Computed values

| Compound | Symmetry | Theory | Remark | Result |
|---|---|---|---|---|
| LaVN3 | Pm-3m | DFT (PBE) | - | total magnetic moment per atom 0.00 μB/atom |
| Br2HfI | Amm2 | HSEsol | - | theoretical E_g (direct) 1.05 eV; density 5.38 g/cm³ |
| Rb2S5Zr2 | Pmm2 | the learned potential PET-MAD, at its own relaxed structure and not DFT's | - | equilibrium volume predicted by a machine-learned interatomic potential 29.14 Å^3/atom; formation energy from a machine learning potential at its own optimized geometries -1.687 eV/atom; machine-learned force field energy above the hull of competing phases at MLFF-optimised geometries 84 meV atom⁻¹ |
| Br6Cs2CuFe | I4/mmm | r2SCAN+rVV10 | - | total magnetic moment per atom 0.00 μB/atom |
| AlLaPt2 | Cmcm | a learned potential | - | E(lowest other structure from search) − E(this crystal) after MLIP-only relaxation of both 6 meV atom⁻¹ |
| BeGa2O4 | Fd-3m | DFT (r2SCAN) | - | density 5.62 g/cm³; energy above the lowest-energy combination of other phases 99 meV atom⁻¹; E_coh per atom 5.22 eV/atom |
| Bi4Se2Te | R-3m | r2SCAN+D4 | - | total magnetic moment per atom 0.00 μB/atom |
| ClI2Pr3S3 | P-3 | DFT (PBE) | 4f moments left out | total magnetic moment per atom 0.00 μB/atom |
| CrSe2Zn | I-42d | DFT (PBE) | - | V/N 24.0 Å^3/atom |
| AcGa4 | I4/mmm | DFT (r2SCAN) | - | total magnetic moment per atom 0.00 μB/atom |
| MnTiCl4 | C2/c | r2SCAN+U | - | density 2.85 g/cm³; energy above the lowest-energy combination of other phases 75 meV atom⁻¹ |
| CdHgSe2 | P3221 | hybrid DFT (HSE06) | - | theoretical E_g (direct) 1.57 eV |